formula & symmetry & case & theory & result \\
\hline
SrCuOSe & Cmcm, #63 & on the lattice of SrCuOS & r2SCAN+rVV10 & density of states within about 0.2 eV of the Fermi level 0.245 states/eV per atom \\
CdMnSeTe & Cm, #8 & -1.5% biaxial strain in the (001) plane & LDA & net magnetic moment 1.25 μB per atom \\
CaYPS & P4/mmm & -2.4% biaxial strain in the (100) plane & MACE-MPA-0 (machine-learned potential) & energy relative to the unstrained cell 11.99 meV/atom; mean in-plane stress, positive in tension -3.612 GPa \\
Sb$_2$Hf$_2$O$_7$ & Fd$\bar{3}$m, #227 & - & SevenNet-0 (machine-learned potential) & volume 13.6 Å³ per atom \\